First-principles data

α-cristobalite SiO2(101) with 4.9 single silanols per nm², band of the rock of CH3 bonded to N (mixed with the antisymmetric N-C stretch of CH3 bonded to N; the 3rd highest in wavenumber of 3 such; one mode per cell) at the reacting site after the step Zn-O-H* + Hf(NMe2)4 → Zn-O-Hf(NMe2)3* + HNMe2 (earlier: ZnMe2 binds at O-H and loses Me as CH4, then H2O replaces the grafted group's Me with OH, releasing CH4), 1.6 nm² cell; r2SCAN+rVV10 (remark: the product may have lower forms); share of the named motion in the band 43 %